WTaS4 in P-6m2, #187 by r2SCAN+D3(BJ) → formation energy per atom -1.10 eV per atom
SnPbSeTe in R3m by PET-OMAD-S (machine-learned potential) (remark: doubtful: it includes the strain energy of another functional's geometry) → formation energy per atom -0.40 eV per atom
Ca2Ti2S3O3 in Fmm2, #42 by GAM (remark: doubtful: it includes the strain energy of another functional's geometry) → formation energy per atom -1.87 eV per atom
AuGaCl4 in P-1, #2 by rev-vdW-DF2 → formation energy per atom -0.88 eV per atom
TaSn3Se8 in P-3m1, #164 by r2SCAN+rVV10 (remark: doubtful: it includes the strain energy of another functional's geometry) → formation energy per atom -0.52 eV per atom
AgIrS2 in P-3m1, #164 by HSE06 → formation energy per atom -0.35 eV per atom
In3Al2P4Sb in R3m by GGA-PBEsol → formation energy per atom -0.23 eV per atom
MgZn3S2Se2 in R3m, #160 by GGA-PBEsol → formation energy per atom -0.85 eV per atom